Computed values

Formula; Symmetry; Functional; Result
Ac2MoO6Sc; P21/c, no. 14; r²SCAN+U; "Vzz at the Sc nucleus 0.38 ×10²¹ V/m²; EFG asymmetry parameter η at the Sc site 0.67; Sc quadrupolar coupling magnitude 2.02 MHz; maximum scandium nuclear quadrupole resonance (NQR) frequency 0.411 MHz; Vzz at the Ac nucleus -24.5 ×10²¹ V/m²; EFG asymmetry parameter η at the Ac site 0.32"
BiLa2Pt4Sn3; P-4m2, no. 115; r2SCAN; "Vzz at the La nucleus 3.89 ×10²¹ V/m²; EFG asymmetry parameter η at the La site 0.70; La quadrupolar coupling magnitude 19.4 MHz; maximum lanthanum nuclear quadrupole resonance (NQR) frequency 3.93 MHz; Vzz at the Bi nucleus -28.1 ×10²¹ V/m²; EFG asymmetry parameter η at the Bi site 0.00"